{"formula": "FrK2Ag3Sb2", "sg": "R-3m", "xc": "r2SCAN meta-GGA", "remark": "doubtful", "hole conductivity effective mass (directional harmonic mean) [mₑ]": 0.543}
{"formula": "Pb4SSeTe2", "sg": "Pmmm, No. 47", "xc": "PET-OMAD-S (machine-learned potential)", "V/N [Å³/atom]": 30.5}
{"formula": "Pb2Cd3SeTe4", "sg": "Cm, No. 8", "xc": "AM05", "remark": "doubtful", "CBM effective mass [mₑ]": 0.70}
{"formula": "FeS", "sg": "P-6m2, No. 187", "case": "3 GPa", "xc": "MS1", "remark": "not the ground state", "density of states within about 0.2 eV of the Fermi energy [states/eV per atom]": 0.539, "mean Fermi speed [10⁵ m/s]": 2.768, "spin polarization around the Fermi energy [%]": -16.98, "maximum site-projected spin moment [μB]": 3.438, "lab value": "FeS (hexagonal) at ambient pressure: ordered moment = 4 μB (for Fe, neutron diffraction)"}
{"formula": "GeSc2HfO6", "sg": "P-6m2, No. 187", "case": "using the CdSc2HfO6 cell parameters", "xc": "r2SCAN meta-GGA", "⟨dNN⟩ [Å]": 2.086, "⟨d⟩ from the Ge site to its 3 NNs [Å]": 2.023}
{"formula": "C7H8N4Se", "sg": "P21, No. 4", "xc": "rMGGAC", "hole conductivity effective mass (directional harmonic mean) [mₑ]": 3.493}
{"formula": "SrCa2In2As4", "sg": "P1", "case": "Cm order", "xc": "HSE06 hybrid DFT", "remark": "doubtful: it includes the strain energy of another functional's geometry", "energy difference ΔE with respect to the C2/m ordered configuration [meV per atom]": 15.03}
{"formula": "MnCu5Sb", "sg": "P4/mmm", "xc": "GGA-PBEsol", "ρ [g cm⁻³]": 8.285, "⟨dNN⟩ [Å]": 2.549, "a [Å]": 3.567, "unit-cell parameter c [Å]": 7.791, "⟨d⟩ from the Sb site to its 8 NNs [Å]": 2.710}